PBEsol+DMFT predicts that Al3AgFeMn (I4/mmm) has a calculated band gap of 0.00 eV.

B1WC gives In2GaAlAs4 (I-42m) a calculated band gap of 1.02 eV.

DFT-LDA gives MgZn4S4Se (R3m) (+1% biaxial strain in the (0001) plane) a calculated band gap of 1.69 eV.

DFT (r2SCAN) gives AlSrB2O6 (R-3) (at the lattice parameters of SrInB2O6) a calculated band gap of 0.00 eV.